| Crystal | Space group | Functional | Log moment slope with log volume | Hydrostatic bulk modulus [GPa] |
|---|---|---|---|---|
| YAg2F6 | Immm | r2SCAN meta-GGA | 0.11 | 87.7 |
| Fe7Pt6 | R-3m | r2SCAN meta-GGA | 0.43 | 210 |
| Ti4CoSn | P4/mcc | r2SCAN meta-GGA | 2.80 | 122 |
| FeTa2S6 | C2/m | r2SCAN+rVV10 | 0.16 | 33.3 |
| LiGdO2 | Pnma | r2SCAN meta-GGA | 0.02 | 119 |
| Ni2RhGe | Fmmm | r2SCAN meta-GGA | 1.62 | 214 |
| ScZr2NbZn8 | R3m | r2SCAN meta-GGA | 0.64 | 115 |
| HfTiCo2Ir2Zn2 | P-4m2 | r2SCAN meta-GGA | 3.30 | 184 |